{"formula": "[NbOBr(OH)2(H2O)2](aq)", "case": "distorted octahedral, singlet", "xc": "ωB97M-V/SMD//B3LYP-D4 with no outer waters", "intrinsic atomic orbital charge on Nb [e]": 1.70, "intrinsic atomic orbital charge on the Br ligand [e]": -0.57, "mean intrinsic atomic orbital charge per water ligand [e]": 0.14, "mean intrinsic atomic orbital charge per hydroxide ligand [e]": -0.39, "intrinsic atomic orbital charge on the oxo ligand [e]": -0.64, "intrinsic atomic orbital charge on the most positive H [e]": 0.443}
{"formula": "aqueous [Nb(C6H4O2)(C6H5O2)(OH)2(H2O)]", "case": "distorted octahedral, singlet, ligand bound by 3 phenolic O, protonated at phenolic O; ligand, in any protonation state: catecholate", "xc": "ωB97M-V/SMD//B3LYP-D4 with no outer waters", "intrinsic atomic orbital charge on Nb [e]": 1.88, "intrinsic atomic orbital charge on the C6H4O2 ligand [e]": -0.97, "intrinsic atomic orbital charge on the C6H5O2 ligand [e]": -0.32, "mean intrinsic atomic orbital charge per hydroxide ligand [e]": -0.35, "intrinsic atomic orbital charge on the water ligand [e]": 0.10, "intrinsic atomic orbital charge on the most positive H [e]": 0.430}